Computed values

compound & symmetry & case & functional & remark & result \\
\hline
BaYF5 & C2/c, no. 15 & Cd_Y center, 1/4 substitution & PBEsol & - & net magnetic moment of the simulation cell (spin only) 1 Bohr magnetons; maximum site-projected spin moment 0.133 Bohr magnetons \\
Li5NbO5 & C2/c, no. 15 & neutral Li_Nb center, supercell size: 44 atoms & WC & - & net magnetic moment of the simulation cell (spin only) 4 Bohr magnetons; maximum site-projected spin moment 0.503 Bohr magnetons \\
Na3MgHP2O8 & P-1 & neutral Na vacancy (3-fold site), 45-atom cell & r2SCAN+D3(BJ) & - & net magnetic moment of the simulation cell (spin only) 1 Bohr magnetons; maximum site-projected spin moment 0.097 Bohr magnetons \\
BaWO4 & C2/c, no. 15 & Sb_W center, 1/4 substitution & MVS & - & net magnetic moment of the simulation cell (spin only) 1 Bohr magnetons; maximum site-projected spin moment 0.171 Bohr magnetons \\
LiLa2FeO6 & R-3, no. 148 & Ta_La center, 1/8 substitution & PBEsol+U & not the ground state & net magnetic moment of the simulation cell (spin only) 14 Bohr magnetons; maximum site-projected spin moment 3.173 Bohr magnetons \\
In2S2Se & - & Sb_Se center in a sheet, dopant: Sb, 11.1% & HSE06 & doubtful & net magnetic moment of the simulation cell (spin only) 1 Bohr magnetons \\
Rb2Cu2TiS4 & P42/mcm, no. 132 & Sb_Ti center, 1/4 substitution & r2SCAN & doubtful & net magnetic moment of the simulation cell (spin only) 0.333 Bohr magnetons; maximum site-projected spin moment 0.093 Bohr magnetons \\
chalcopyrite CuAlSe2 & I-42d, no. 122 & Nb_Cu center, 1/10 substitution & LDA & - & net magnetic moment of the simulation cell (spin only) 3.926 Bohr magnetons; maximum site-projected spin moment 1.927 Bohr magnetons \\
Ga4Al2BP7 & R3m, no. 160 & neutral Vac_Ga center (site 3 of 4), supercell size: 56 atoms & r2SCAN & doubtful: the moment doesn't fit the electron count, so bands are partly filled on this k-mesh & net magnetic moment of the simulation cell (spin only) 1.219 Bohr magnetons; maximum site-projected spin moment 0.367 Bohr magnetons \\
rinneite K3NaFeCl6 & - & Rb substituting for K, 1 in 12 & PBEsol & - & net magnetic moment of the simulation cell (spin only) 16 Bohr magnetons; maximum site-projected spin moment 3.495 Bohr magnetons \\
CdI2-type HfS2 & - & Mn_Hf center, 1/9 substitution & r2SCAN & - & net magnetic moment of the simulation cell (spin only) 3 Bohr magnetons; maximum site-projected spin moment 3.173 Bohr magnetons \\
NbGa5Se9 & P1, no. 1 & mid pair & SCAN+rVV10 & - & net magnetic moment of the simulation cell (spin only) 4 Bohr magnetons; maximum site-projected spin moment 1.340 Bohr magnetons \\
Zn3V2O8 & Cmce & Co substituting for V, 1 in 4 & r2SCAN & - & net magnetic moment of the simulation cell (spin only) 4 Bohr magnetons; maximum site-projected spin moment 2.455 Bohr magnetons \\
K2HgSeTe & P21/m, no. 11 & Sb_Se center, 1/6 substitution & PBEsol & - & net magnetic moment of the simulation cell (spin only) 1 Bohr magnetons; maximum site-projected spin moment 0.327 Bohr magnetons \\
Sr4Ti3O10 & I4/mmm, no. 139 & Br_O center (site 1 of 4), dopant: Br, 5% & PBEsol & doubtful: the moment doesn't fit the electron count, so bands are partly filled on this k-mesh & net magnetic moment of the simulation cell (spin only) 0.721 Bohr magnetons; maximum site-projected spin moment 0.100 Bohr magnetons \\
M-YTaO4 & C2/c, no. 15 & Na_Y center, 1/4 substitution & r2SCAN & - & net magnetic moment of the simulation cell (spin only) 2 Bohr magnetons; maximum site-projected spin moment 0.472 Bohr magnetons \\